Calculated properties

the Pt-Cu-Al compound PtCuAl2 in P-6m2 was studied in r²SCAN, where its electronic density of states near the Fermi level (within about 0.2 eV) equals 0.318 states/eV per atom.